The reaction H2S(g) → SH* + H* (dissociative adsorption; SH goes to the Si adatom and H to the Si rest atom) at an adatom and the nearest rest atom (bare Si and bare Si) on clean silicon (111) surface with a 2×2 array of adatoms (1.54 nm² surface cell) was studied in r2SCAN+rVV10, where its R(S-Si) in the transition-state geometry, new bond equals 2.62 Å, its R(H-Si) in the transition-state geometry, new bond equals 2.26 Å, its transition-state interatomic distance of the S–H bond broken in the reaction equals 1.45 Å and its lower bound on the TS imaginary frequency equals 64 cm^-1.